First-principles data

According to MS1, a two-dimensional (2D) nanosheet of Sn2 Te3 [R3̄m, rhombohedral] (1-layer-thick film) (remark: doubtful) has an electron work function of 4.8 eV.